With MACE-MPA-0 (machine-learned potential), we obtain for Lu2NiIrAl4 (space group Amm2) (+1.5% biaxial strain in the (010) plane) a volume of 17.9 Å3/atom.

Calculations on orthorhombic Mg₄Co (space group Ibam) with PBEsol yield a DOS spin polarization near EF of -34.17 % and a largest atomic spin magnetic moment of 1.046 Bohr magnetons.